[ωB97M-V//ωB97X-D3(BJ)] gas-phase dissociation Mg(thd) → Mg + thd, thd: 2,2,6,6-tetramethyl-3,5-heptanedionato (remark: not checked against measurements): BDE at 0 K = 3.17 eV
[r2SCAN-D4//ωB97X-D3(BJ)] the gas-phase dissociation MoPhCl5 → MoPhCl4 + Cl (remark: not checked against measurements): BDE at 0 K = 1.44 eV
[r2SCAN-D4//ωB97X-D3(BJ)] gas-phase dissociation Se(SMe)2 → Se(SMe) + SMe (remark: not checked against measurements): BDE at 0 K = 2.02 eV
[CCSD(T)//ωB97X-D3(BJ)] the gas-phase dissociation SiH3(dmp) → SiH2(dmp) + H, dmp: 3-dimethylaminopropyl (remark: not checked against measurements): BDE at 0 K = 3.85 eV